Simulation summary

## Ga3Sc5 (#12), Hf incorporated on the Sc sublattice (site 3 of 4), 1/20 substitution
hybrid DFT (HSE06) results
substitution energy: 0.29 eV